Computed values

BeMg₃Se₄ (No. 160) / PBEsol / mean electron mass 0.19 electron masses
Ga3B2NP4 (R3m) / HISS / mean electron mass 0.26 electron masses